r2SCAN+rVV10 run on LiCa2NiN2 (Pmmm) finished: spin polarisation of the current, negative for the minority spin = 0.0 %, root-mean-square Fermi velocity = 5.57 10⁵ m/s, lowest plasma frequency of any direction = 0.44 eV, resistivity times mean free path = 24.6 10⁻¹⁶ Ω m², resistivity times mean free path, along the best axis = 8.4 10⁻¹⁶ Ω m², highest plasma frequency = 5.69 eV